Computed values

Q: What does r2SCAN+rVV10 give for the reaction Ga(C2H5)2* → GaC2H5* + H* + C2H4(g) (β-hydride elimination; the group's β H atom goes to a surface As atom that is two bonds from its site) at a threefold atom at the trench's edge and the dimer atom that it bears (Ga-H and As-Ga(C2H5)2) on otherwise bare β2(2×4)-reconstructed GaAs(001) surface (2.55 nm² cell) (remark: not checked against measurements; the initial surface has a lower form)?
A: The reaction energy to the separated products is 2.16 eV and the reaction energy to the adsorbed products, before desorption is 1.67 eV.

Task: estimate the HSE06 on r2SCAN geometries result for a Ga atom (bonded to 5 O at 1.84 to 2.06 Å) in amorphous Ga-Zn-O with Ga:Zn = 5:1 (defect-free, quenched sample 5) (remark: such values missed their lab check; a learned potential made the glass).
Answer: NQCC C_Q for Ga-71 10.0 MHz

Q: What does r2SCAN ΔSCF give for the carbon-calcium pair (C_N–Ca_Al) in wurtzite AlN (charge 0, atom: Al with 3 N at 1.86 to 1.88 Å and 1 C at 1.94 Å, 1.9 Å from the defect) (remark: such values missed their lab check, which had only other elements)?
A: The Al 2p core-level binding energy shift from the defect-free crystal is -0.27 eV, the initial-state component of the aluminum 2p XPS chemical shift, referenced to the defect-free host is -0.09 eV and the screening contribution to the Al 2p binding-energy shift with respect to the pristine crystal is -0.18 eV.

Q: What does rev-vdW-DF2//r2SCAN+rVV10 give for GaN(101̄0) with one fluorine (F) on each top Ga and one H on each top N, in which 6.1 N per nm² are replaced by 3 F each (0.99 nm² cell)?
A: The E_vac(modified) − E_vac(unmodified), each relative to the potential deep in the slab is 0.36 eV.

Task: estimate the HISS result for the scandium-vacancy pair (Sc_Si–V_Si) in 4H-SiC (on the quasi-cubic site of Si and the quasi-cubic site of Si, net spin 1 μB at charge 0 and 2 μB at charge -1) (remark: the same atoms are lower as another defect; the spin is unsure; may be a broken-symmetry spin state; such values missed their lab check).
Answer: relaxation energy in charge state 0, from the equilibrium geometry of charge state -1 0.57 eV, Huang–Rhys factor in charge state 0, starting from the geometry of charge state -1 8.2, 1D effective phonon energy ħΩ, charge 0, 0/-1 CCD 64 meV, relaxation energy in charge state -1, from the equilibrium geometry of charge state 0 0.49 eV, Huang–Rhys factor in charge state -1, starting from the geometry of charge state 0 7.6 and 1D effective phonon energy ħΩ, charge -1, 0/-1 CCD 58 meV

Task: estimate the HSE06 on r2SCAN geometries result for ZnSe (F-43m) with Al on 3.12% of the Zn sites (6.9×10²⁰ cm⁻³) (periodic array of neutral dopants, at the undoped r2SCAN lattice, no spin-orbit coupling) (remark: not checked against measurements).
Answer: free-electron-to-donor ratio n/ND 1 and calculated energy gap of the pure host crystal 2.381 eV

Q: What does PBEsol ΔSCF on HSE06 geometries give for an N atom (bonded to 3 Si at 1.71 to 1.76 Å; 6.6 Å from the defect's centre; 2.9 Å into the amorphous Si3N4 from the interface) at interstitial O (charge -2; 0.8 Å into the amorphous SiO2 from the interface) in a stack of SiO₂ with an underlying Si₃N₄ layer (remark: atoms' shifts narrowly missed their lab check; one small model of the interface; atoms move off their sites)?
A: The core-hole screening contribution to the N 1s shift with respect to the same atom in the absence of the defect is 0.03 eV.

Task: estimate the r2SCAN+rVV10 result for an isolated H adatom on clean wurtzite ZnO(101̄0) (remark: may depend on the cell and k-mesh).
Answer: dTS(ad–O), shortest, lowest-barrier hop 0.97 Å, adatom z coordinate at the saddle point of the easiest hop, with the clean surface's topmost atom at z = 0 -0.67 Å, Bader charge at the saddle point of the lowest-barrier hop 0.54 e and adatom spin moment magnitude (Hirshfeld) at the lowest-barrier hopping saddle point 0.00 μB

Q: What does HSE06 hybrid DFT give for substitutional iron (Fe_Ge) in diamond-cubic Ge (at the measured lattice, charge -2, spin 2, about D2d symmetry, nucleus: Ge with 4 Ge at 2.44 to 2.45 Å, 6.18 Å from the atom with the most spin, mean of 8 alike) (remark: the isotropic part lacks core polarization)?
A: The isotropic component of the germanium-73 hyperfine tensor is -2.06 MHz and the b(⁷³Ge) (hyperfine tensor with A∥ = a + 2b) is -0.13 MHz.

Q: What does r2SCAN meta-GGA give for the 18 non-hydroxyl O atoms (those within 4 Å of the defect) at an O vacancy holding two H (charge +2; as one H on metal and a hydroxyl; the missing O was bonded to 3 In; nearest metals In at 2.0 Å, In at 2.3 Å, In at 2.7 Å, Zn at 2.8 Å and In at 3.5 Å) in amorphous In-Zn-O with In:Zn = 5:1 (remark: not checked against measurements; a learned potential made the glass; without the cell's charged background, about 0.2 eV higher per unit of positive charge)?
A: The initial-state contribution to the mean oxygen 1s binding-energy shift from the same atoms in the absence of the defect is 0.18 eV.

Q: What does r2SCAN+rVV10 give for the reaction Si-O + H2S → Si-SH + H-O of one molecule with one Si-O bond in P-doped amorphous SiO2 (PSG) with eight Si atoms for every P atom (simulation cell Si₃₂P₄O₇₄) (at one 1.62 Å bond picked as typical, with the attacked Si bonded to 4 O, and the leaving O to 2 Si at an angle of 141° to the bond) (remark: this method missed its lab check on reaction energies; the glass is a bond-switching model; other bonds change too)?
A: The change in Gibbs free energy on reaction at 1 bar per gaseous species and 25 °C is 2.15 eV, the change in Gibbs free energy on reaction at 1 bar per gaseous species and 400 °C is 2.75 eV and the change in Gibbs free energy on reaction at 1 bar per gaseous species and 900 °C is 3.49 eV.

Q: What does r2SCAN molecular dynamics give for one impact of a neutral 25 eV Ar atom on β-Si₃N₄(0001) with 6.0 NH₂ and 6.0 NH groups per nm², F-substituted at 6.0 NH₂ sites per nm² (incident along the normal, on a line that passes 0.14 Å from H 0.7 Å above the top and 0.53 Å from N 0.2 Å below the top, slab at 0 K) (remark: not checked against measurements; one trajectory, not a mean)?
A: The polar emission angle of reflected argon, measured from the target normal is 22 deg and the total scattering angle of reflected Ar with respect to the incident beam direction is 158 deg.

Q: What does r2SCAN with a full core hole give for an O atom (neighbours Ga at 1.87 Å (which has 4 O), In at 2.02 Å (5 O), In at 2.14 Å (5 O)) in amorphous InGaZnO₄ with a low mass density of 5.53 g cm⁻³ (defect-free, quenched sample 5, rearranged to a lower form, 1 eV broadening, energy scale calibrated to ZnO's measured peak) (remark: not checked against measurements; a learned potential made the glass)?
A: The oxygen K-edge photoabsorption cross section at peak 1 of 4 is 0.85 Mb, the cross section at the 2nd of 4 maxima in the O K-edge NEXAFS is 0.87 Mb, the absolute height of the 3rd of 4 oxygen K-edge absorption peaks is 0.86 Mb and the O K-edge NEXAFS peak height (absolute cross section, 4th of 4 peaks) is 0.41 Mb.

Task: estimate the r2SCAN meta-GGA result for an O atom (bonded to 4 In; 3.85 Å from the defect) at an O vacancy holding one H (charge -1; as H on metal; the missing O was bonded to 4 In; nearest metals In at 1.9 Å, In at 2.2 Å, In at 2.4 Å, In at 2.4 Å and In at 3.4 Å) in amorphous In₂O₃ (remark: not checked against measurements; a learned potential made the glass; it may ionize in a larger cell; metals trap two of the electrons, and in HSE06 such forms are almost never as stable as charge +1; includes a lasting rearrangement of the glass; without the cell's charged background, about 0.2 eV higher per unit of positive charge; with the core hole its sign may differ).
Answer: initial-state ΔBE(O 1s) vs. the O mean in the defect-free film -0.47 eV and O 1s binding energy shift in the initial-state approximation, relative to the same atom without the defect 0.21 eV

Q: What does PBEsol on HSE06 geometries give for the niobium-vacancy pair (Nb_Hf–V_O) in monoclinic HfO₂ (charge -3, spin 1, on the O site with 3 Hf at a mean 2.08 Å, about C1 symmetry, nucleus: O with 3 Hf at 2.07 to 2.15 Å, 2.83 Å from the atom with the most spin) (remark: the ground state is unsure)?
A: The isotropic hyperfine interaction with the oxygen-17 nucleus is -7.08 MHz, the ¹⁷O dipolar hyperfine coupling T (A∥ = a_iso + 2T) is -1.19 MHz, the ¹⁷O quadrupole coupling constant is 1.40 MHz and the Voronoi atomic spin population ρ is 0.028 electrons.

Task: estimate the r2SCAN-D4//ωB97X-D3(BJ) result for the product complex of the gas-phase ligand exchange Pt(CH3)Cl(CO)2 + Al(CH3)3 → Pt(CH3)2(CO)2 + Al(CH3)2Cl (singlet) (remark: not checked against measurements).
Answer: relative enthalpy at 298 K (vs. separated reactants) -120.6 kJ/mol